Computed values

[r2SCAN+rVV10] rhombohedral Pr2TeF4 in No. 166 (remark: 4f moments left out): net magnetic moment μ = 0.00 μ_B/atom
[DFT-r2SCAN] monoclinic NbCu2Au15In2 (1 2 3) surface in No. 12: work function = 4.95 eV
[DFT-r2SCAN] Ti4Ge3Si in P21/m, (100) surface: surface energy = 1.49 J m⁻²
[r2SCAN+rVV10] Cs2NaInBi2 in Ibam, (010) surface: surface energy = 0.16 J m⁻²
[DFT-r2SCAN] tetragonal Pt4Cu5 in No. 139: shear modulus = 55 GPa, E = 151 GPa
[r2SCAN+rVV10] trigonal ordered In0.75Ga0.25Te in No. 157: computed smallest valence-to-conduction band separation at the same k-point = 0.70 eV
[r2SCAN+rVV10] tetragonal BaAg2SiS4 (1 0 0) surface in No. 121: valence band maximum below the vacuum level = 5.20 eV
[DFT-r2SCAN] tetragonal TaAu2 in No. 139: shear modulus = 55 GPa, E = 149 GPa
[DFT-r2SCAN] tetragonal Lu2WO6 in No. 136: shear modulus = 83 GPa, E = 216 GPa
[r2SCAN, against HSE06's band edges] Ag2BeSiTe4 in I-4, interstitial H: EC − ED = 1.05 eV, EA − EV = 0.64 eV, deepest defect level measured from the nearest band edge = 0.64 eV, formation energy of interstitial H⁺ with the Fermi level at the valence band maximum = 1.19 eV
[DFT-HSE06] monoclinic BiRh3O6 in No. 12: computed energy gap = 2.32 eV
[HSEsol] SnMoO4F2 in P-1: net magnetic moment μ = 0.00 μ_B/atom